Computed values

Crystal & Symmetry & System & Method & Strain energy per atom [meV/atom] & Uniaxial stress σ (positive in tension) [GPa] \\
\hline
Cu2CoSnSe4 & Fmm2 & +3% uniaxial strain along [001], other dimensions held & MACE-MPA-0 (machine-learned potential) & 4.374 & 2.013 \\